First-principles data

Task: estimate the B2GP-PLYP-D3(BJ)//ωB97X-D3(BJ) result for ion-pair production of Cl⁻ and the loosely bound complex [GeH$_{2}$]⁺ from GeH$_{2}$Cl by electron impact in the gas phase (remark: not checked against measurements).
Answer: thermochemical threshold energy at 0 K 8.26 eV